With r²SCAN+D3(BJ), we obtain for a nanosheet of monoclinic ordered W0.5Mo0.5Se2 in C2/m, No. 12 (number of layers: 2) an ionization energy of 5.25 eV.